ωB97X-D3(BJ) run on gaseous HfCp2Cl2⁺, doublet, cation of: dichlorobis(cyclopentadienyl)hafnium finished: Cnt–Hf–Cnt angle (Cnt = cyclopentadienyl centroid) = 119 °
r2SCAN on HSE06 geometries run on 4H-SiC in P63mc, C on Si's site next to a vacancy of Si, 4H polytype, charge -3, spin 1/2, on the hexagonal site of Si and the quasi-cubic site of Si, about Cs symmetry, nucleus: Si with 4 C at 1.87 to 1.89 Å, 4.64 Å from the atom with the most spin, mean of 2 alike (remark: the isotropic part lacks core polarization) finished: Fermi-contact hyperfine coupling a for silicon-29 = -9.64 MHz, axial component b of the ²⁹Si hyperfine tensor (A∥ = a + 2b) = -1.55 MHz
ωB97M-V//ωB97X-D3(BJ) run on gas-phase dissociative ionization e⁻ + AlCpCl → AlCl + Cp⁺ + 2 e⁻ (remark: not checked against measurements) finished: 0 K thermochemical limit for the reaction = 9.77 eV
ωB97M-V//ωB97X-D3(BJ) run on the gas-phase dissociation BH(NH2)⁻ → BH + NH2⁻ (remark: not checked against measurements; more diffuse functions might bind the anion more; the ion is at best metastable) finished: fragmentation energy at 0 K = 4.23 eV
BEEF-vdW on rev-vdW-DF2 geometries run on pristine (0001) facet of Ru, ordered monolayer of the alcohol C12H26O (R-OH → RO* + ½ H2, R = dodecyl), grafting density 4.54 molecules/nm², 2 per simulation cell (remark: not checked against measurements) finished: SAM formation energy per molecule vs the unfunctionalized surface and gas-phase precursor (negative if exothermic) = -1.13 eV, work function of the unfunctionalized surface = 5.23 eV
ωB97X-D3(BJ) run on the gas-phase abstraction ReCl5 + H → ReCl4 + HCl finished: r(Re–Cl) of the reacting bond in the first reactant = 2.29 angstrom, Mayer bond order of the reacting Re-Cl bond in the first reactant = 1.04, Hirshfeld charge of Re in the first reactant = 0.46 e
DFT (PBEsol) run on perovskite (SrTiO3)_4 cell with Y occupying 1 and Nb occupying 1 of the Ti positions, stress-free P1 cell, most stable ordering found, pseudocubic frame with a ≤ b ≤ c (remark: not checked against measurements; the cell is polar, so this may be a frozen ferroelectric's response; omits the quantum motion that keeps real SrTiO3 non-polar; includes local shifts around the defects) finished: ionic polarization calculated from formal charges = 23.3 μC/cm²
r2SCAN+rVV10 run on antipolar orthorhombic (Pbca) ZrO2 with Sn on 18.8% of the cation sites, stress-free, one quasi-random Zr26Sn6O64 cell (remark: not checked against measurements) finished: relative energy with respect to the ferroelectric Pca2_1 phase = -7.2 meV per formula unit
B2GP-PLYP-D3(BJ)//ωB97X-D3(BJ) run on gaseous CoO(OH)2, name: dihydroxooxocobalt finished: spin-state splitting E_sextet − E_quartet (no ZPE) = 0.32 eV
HSE06 hybrid DFT run on bixbyite In2O3 in Ia-3, silicon–nitrogen complex (Si(In)–N(O)), charge +1, spin 1/2, on the In site with 6 O at a mean 2.19 Å, about C1 symmetry, nucleus: O with 1 Si at 1.68 Å and 2 In at 2.44 to 2.45 Å, 2.86 Å from the atom with the most spin (remark: this charge is never the stable one) finished: site-projected net spin of p character (PAW sphere) = 0.020 electrons
LDA on r2SCAN+rVV10 geometries run on a free-standing (100) film of 6 cation layers cut from polar orthorhombic (Pca21) Hf0.5Zr0.5O2, polar axis c, Hf and Zr in alternate planes, with 1 × (O added as a peroxide) on each face per 26 Å² cell (remark: not checked against measurements) finished: E_surf (mean of both faces, relative to the crystal and free O2 at 0 K) = 1.57 J/m^2, excess energy over the bulk monoclinic (P21/c) polymorph and free O2 molecules at 0 K = 460.6 meV per cation, E(parent bulk) − E(monoclinic P21/c bulk) = 43.3 meV per cation, adsorption energy per O atom as peroxide, relative to the bare film and O2 (negative if favorable) = -0.396 eV, ΔE_vac (P+ surface minus P− surface) = -0.17 eV
r2SCAN-D4//ωB97X-D3(BJ) run on gas-phase dissociative electron attachment e⁻ + SiEtF → SiEt + F⁻ (remark: not checked against measurements) finished: 0 K thermochemical limit for the reaction = 2.91 eV